| Crystal | Theory | Remark | Result |
|---|---|---|---|
| a-Hf₀.₆₄Mg₀.₃₆O₁.₆₄ | r2SCAN with HSE06's shift | a learned potential made the glass | calculated optical band gap E_g from the Tauc plot 5.61 eV; index of refraction (n) for 633 nm light 1.962 |
| a-Ge₀.₄₅Si₀.₁₆Se₀.₃₉ | r2SCAN+rVV10 | a learned potential made the glass | density (d) 4.371 g/cm3; elastic modulus (E) 42.4 GPa; mean coordination number 3.22; bond length (mean) 2.425 Å; ΔE_f -0.0908 eV/atom |
| amorphous Ge37Te63 | a learned potential | - | mass per unit volume 5.353 g/cm3; total atomic number density 30.05 atoms/nm³; mean coordination number 2.878 |
| a-Zn₀.₇Ga₀.₃O₁.₁₅ | r2SCAN meta-GGA | a learned potential made the glass | ε(0) 12.3 |
| a-Ga₀.₂₃In₀.₀₇Se₀.₇ | r2SCAN+rVV10 | a learned potential made the glass | density (d) 4.701 g/cm3; elastic modulus (E) 26.1 GPa; bond length (mean) 2.479 Å; ΔE_f -0.412 eV/atom |
| a-Si–C–N (52 at.% Si, 23 at.% C and 25 at.% N, 2.590 g/cm3) | r2SCAN+rVV10 | a learned potential made the glass | elastic modulus (E) 211 GPa; bond length (mean) 1.917 Å; ΔE_f -0.268 eV/atom; pressure P -9.4 GPa |
| a-Si₀.₅₂Mg₀.₄₈O₁.₅₂ | r2SCAN meta-GGA | a learned potential made the glass | ε(0) 6.75 |
| a-Ge–Sb–Se (10 at.% Ge, 20 at.% Sb and 70 at.% Se) | r2SCAN with HSE06's shift | a learned potential made the glass; this method failed a lab check: Tauc gap, between like materials | calculated optical band gap E_g from the Tauc plot 1.45 eV |
| a-Pb₀.₅Ta₀.₅O₁.₇₅ | r2SCAN with HSE06's shift | a learned potential made the glass | calculated optical band gap E_g from the Tauc plot 3.90 eV; index of refraction (n) for 633 nm light 2.227 |
| a-Y₀.₆₂Nb₀.₂₂La₀.₁₆O₁.₇₂ | r2SCAN meta-GGA | a learned potential made the glass | ε(0) 21.1 |
| a-Si₀.₇₉P₀.₁₁Li₀.₁O₁.₉ | r2SCAN meta-GGA | a learned potential made the glass | ε(0) 4.34 |
| amorphous In88Hf12 oxide | r2SCAN+rVV10 | a learned potential made the glass | density (d) 7.226 g/cm3; elastic modulus (E) 117 GPa; mean coordination of the cations 5.75; bond length (mean) 2.155 Å; ΔE_f -2.05 eV/atom |
| amorphous silicon strontium magnesium oxynitride (Sr/(Si+Sr+Mg) = 0.39, Mg/(Si+Sr+Mg) = 0.22, N/(N+O) = 0.23) | HSE06 hybrid DFT | a learned potential made the glass | calculated band gap including tail states 3.59 eV |
| amorphous Zr34Hf33Y33 oxide | r2SCAN with HSE06's shift | a learned potential made the glass | calculated optical band gap E_g from the Tauc plot 5.35 eV; index of refraction (n) for 633 nm light 2.077 |
| a-Si₀.₅₂Ta₀.₃₆Sr₀.₁₂O₂.₀₆ | HSE06 hybrid DFT | a learned potential made the glass | calculated band gap including tail states 5.11 eV |
| a-Ga₀.₁₆In₀.₁₅Ge₀.₃Se₀.₃₉ | r2SCAN with HSE06's shift | a learned potential made the glass; this method failed a lab check: Tauc gap, between like materials | calculated optical band gap E_g from the Tauc plot 0.522 eV |
| amorphous Sn79W13Ga8 oxide | r2SCAN meta-GGA | a learned potential made the glass | ε(0) 13.3 |
| a-Ge₀.₃₃Te₀.₀₈Se₀.₅₉ | r2SCAN meta-GGA | a learned potential made the glass | ε(0) 9.66 |
| amorphous silicon aluminum zirconium strontium oxynitride (Al/(Si+Al+Zr+Sr) = 0.23, Zr/(Si+Al+Zr+Sr) = 0.23, Sr/(Si+Al+Zr+Sr) = 0.12, N/(N+O) = 0.44) | r2SCAN meta-GGA | a learned potential made the glass | ε(0) 11.9 |
| a-As₀.₄₁Te₀.₅₉ | a learned potential | - | mass per unit volume 5.434 g/cm3; total atomic number density 30.87 atoms/nm³; mean coordination number 2.60 |
| a-As₀.₄₉Se₀.₂₈S₀.₂₃ | r2SCAN with HSE06's shift | a learned potential made the glass | index of refraction (n) for 1550 nm light 2.783 |
| amorphous Ba37Si34Ge29 oxide | r2SCAN+rVV10 | a learned potential made the glass | density (d) 4.252 g/cm3; elastic modulus (E) 56.4 GPa; mean coordination of the cations 5.47; bond length (mean) 2.292 Å; ΔE_f -2.74 eV/atom |
| amorphous Sn53Zn47 oxide | r2SCAN with HSE06's shift | a learned potential made the glass | index of refraction (n) for 633 nm light 2.067 |
| amorphous Ge37Sb7S43Se13 | r2SCAN meta-GGA | a learned potential made the glass | ε(0) 14.5 |